When Cu2 In1 O4 Sc1 (P$\bar{3}$m1) ((11$\bar{2}$0) biaxial strain, ε$_∥$ = +1.5%, ε$_⊥$ = 0) is calculated with GGA-PBE (remark: doubtful), the hole mass (harmonic mean over directions) is 1.310 m_e.
We ran GGA-PBEsol on Mg1 S1 (P6$_3$mc) ((0001) biaxial strain, ε$_∥$ = +2%, ε$_⊥$ = 0) and found that its hole mass (harmonic mean over directions) is 0.652 m_e, its energy relative to the unstrained cell is 7.269 meV/atom and its mean in-plane stress, positive in tension is 2.483 GPa.
When ordered CdSe$_{0.5}$Te$_{0.5}$ (P$\bar{4}$m2) is calculated with GGA-PBE, the hole mass (harmonic mean over directions) is 0.119 m_e.
When Ge1 N2 O1 Si1 (Cm) is calculated with GGA-PBEsol (remark: doubtful), the hole mass (harmonic mean over directions) is 3.098 m_e.
We ran GGA-PBE on a sheet of HAlO2 (remark: doubtful: the differences between the cells may be largely numerical noise or rounding) and found that its hole mass (harmonic mean over directions) is 0.771 m_e.
We ran GGA-PBE on Sc2Ge2O7 (C2/c) (on the lattice of Ga2Ge2O7) (remark: doubtful) and found that its hole mass (harmonic mean over directions) is 2.696 m_e.
We ran GGA-PBEsol on SrPbZr2O6 (I-42m) (+3% uniaxial strain along [100], other dimensions held) and found that its hole mass (harmonic mean over directions) is 1.732 m_e, its energy relative to the unstrained cell is 8.465 meV/atom and its uniaxial stress, positive in tension is 6.796 GPa.
When Al1 In1 Li2 Te4 (I$\bar{4}$) is calculated with mBJ, the hole mass (harmonic mean over directions) is 0.583 m_e.
When In1 N4 Sc1 Y2 (R3m) (ε$_{biax}$ = +1.2% in the (11$\bar{2}$0) plane) is calculated with GGA-PBEsol, the hole mass (harmonic mean over directions) is 0.430 m_e, the energy relative to the unstrained cell is 4.154 meV/atom and the mean in-plane stress, positive in tension is 4.343 GPa.
When N8 Si5 Ti1 (I$\bar{4}$) (at a pressure of 3 GPa) is calculated with DFT-LDA (remark: doubtful), the hole mass (harmonic mean over directions) is 1.521 m_e.
When Br3 Cl3 Cs2 Tl2 (Fmm2) (uniaxial strain ∥ [010]: +1.6%) is calculated with r2SCAN+D4 (remark: doubtful), the hole mass (harmonic mean over directions) is 0.566 m_e.
We ran DFT-LDA on Cd1 O2 Sn1 (Cm) and found that its hole mass (harmonic mean over directions) is 1.995 m_e.